[PBEsol on rescaled r2SCAN geometries] tetragonal molybdenum disilicide (I4/mmm, #139), sulfur interstitial defect, H₂S and H₂ partial pressures of 1 bar each, compound formation neglected (remark: not checked against measurements): common logarithm of the equilibrium S-to-host atom ratio in solid solution at 100 °C = -86.7, common logarithm of the equilibrium S-to-host atom ratio in solid solution at 400 °C = -49.2, common logarithm of the equilibrium S-to-host atom ratio in solid solution at 800 °C = -31.6
[r2SCAN+rVV10 on rescaled r2SCAN geometries] cubic rhodium aluminide (Pm-3m, #221), sulfur interstitial defect, S₂ partial pressure of 1 bar, provided no compound precipitates (remark: not checked against measurements; the small cell strains the interstitial, raising its energy): common logarithm of the equilibrium S-to-host atom ratio in solid solution at 100 °C = -73.3, common logarithm of the equilibrium S-to-host atom ratio in solid solution at 400 °C = -42.6, common logarithm of the equilibrium S-to-host atom ratio in solid solution at 800 °C = -28.3
[r2SCAN+rVV10 on rescaled r2SCAN geometries] orthorhombic molybdenum mononitride (Pnma, #62), sulfur interstitial defect, S kicks out one N and occupies its site, S₂ partial pressure of 1 bar, neglecting compound formation (remark: not checked against measurements; the defect's cell may have distorted, which slightly raises its energy; the small cell strains the interstitial, raising its energy): common logarithm of the equilibrium S-to-host atom ratio in solid solution at 100 °C = -51.2, common logarithm of the equilibrium S-to-host atom ratio in solid solution at 400 °C = -30.6, common logarithm of the equilibrium S-to-host atom ratio in solid solution at 800 °C = -21.0
[PBEsol on rescaled r2SCAN geometries] tetragonal iridium oxide (P4₂/mnm, #136), sulfur interstitial defect, kick-out configuration with S on the O site, in equilibrium with 1 bar H₂S and 1 bar H₂, provided no compound precipitates (remark: not checked against measurements): common logarithm of the equilibrium S-to-host atom ratio in solid solution at 100 °C = -60.7, common logarithm of the equilibrium S-to-host atom ratio in solid solution at 400 °C = -35.0, common logarithm of the equilibrium S-to-host atom ratio in solid solution at 800 °C = -23.0
[PBEsol on rescaled r2SCAN geometries] hexagonal ruthenium (P6₃/mmc, #194), sulfur interstitial defect, H₂S and H₂ partial pressures of 1 bar each, compound formation neglected (remark: not checked against measurements; the small cell strains the interstitial, raising its energy): common logarithm of the equilibrium S-to-host atom ratio in solid solution at 100 °C = -58.2, common logarithm of the equilibrium S-to-host atom ratio in solid solution at 400 °C = -33.6, common logarithm of the equilibrium S-to-host atom ratio in solid solution at 800 °C = -22.1